According to r²SCAN + T-matrix and Boltzmann transport, oxygen at an interstitial site in c-boron nitride (net charge +1, 1 unpaired e⁻, 1E20 defects/cc, temperature 300 K, relaxation-time approx., free-carrier scattering omitted) (remark: this method missed its lab check on dopants that give free carriers; the defect's scattering is probably a little low; leaves out scattering by the defect's spin or reorientation) has a phonon frequency (below which 50% of the heat is carried) of 6.7 THz and a phonon mean free path (below which 50% of the heat is carried) of 440 nm.